At the DD-PBE0 on HSE06 geometries level, a Mn dopant on an In site (MnIn) in c-indium(III) oxide (charge 0, spin 2, on the In site with 6 O at a mean 2.19 Å, about C2 symmetry, nucleus: In with 6 O at 2.14 to 2.20 Å, 3.39 Å from the atom with the most spin, mean of 2 alike) shows an e²Qq/h of ¹¹⁵In of 156 MHz and a net spin within the atom's Voronoi cell of 0.003 electrons.

At the DD-PBE0 on HSE06 geometries level, an In monovacancy (VIn) in IGZO (space group P2/m) (Ga and Zn ordered in rows, charge -1, spin 1, on the In site with 6 O at a mean 2.19 Å, about C2h symmetry, nucleus: In with 6 O at 2.15 to 2.21 Å, 3.82 Å from the atom with the most spin, mean of 2 alike) (remark: this charge is never the stable one) shows an e²Qq/h of ¹¹⁵In of 148 MHz and a net spin within the atom's Voronoi cell of 0.000 electrons.